[PBEsol] copper (Fm-3m), N atom adsorption on the (100) surface, N line density of one atom per 7.6 Å of ledge, unreconstructed vicinal (9 -1 1) face with ledges along [011] and terraces 11.4 Å across (remark: not checked against measurements; the binding is too near zero to tell its sign): step-edge binding energy Eb (most favourable terrace site to most favourable step site, positive for attraction to the step) = -0.05 eV, ΔE_step per unit step length (N, terrace → step) = 7 meV/Å, log₁₀(θ_step/θ_terrace) for the most favorable step and terrace sites in the dilute Boltzmann limit at 25 °C = -0.9, log₁₀(θ_step/θ_terrace) for the most favorable step and terrace sites in the dilute Boltzmann limit at 200 °C = -0.6, log₁₀(θ_step/θ_terrace) for the most favorable step and terrace sites in the dilute Boltzmann limit at 400 °C = -0.4
[r2SCAN+rVV10 on rescaled PBEsol geometries] ruthenium (P6_3/mmc), copper impurity atom on the (0001) facet, (01-19) vicinal, no reconstruction, terraces averaging 10.5 Å in width separated by alternating A- and B-type steps, for the close-packed A-step with a square microfacet, coverage of one Cu per 8.1 Å of step (remark: not checked against measurements): step-edge binding energy Eb (most favourable terrace site to most favourable step site, positive for attraction to the step) = 0.37 eV, ΔE_step per unit step length (Cu, terrace → step) = -46 meV/Å, log₁₀(θ_step/θ_terrace) for the most favorable step and terrace sites in the dilute Boltzmann limit at 25 °C = 6.3, log₁₀(θ_step/θ_terrace) for the most favorable step and terrace sites in the dilute Boltzmann limit at 200 °C = 4.0, log₁₀(θ_step/θ_terrace) for the most favorable step and terrace sites in the dilute Boltzmann limit at 400 °C = 2.8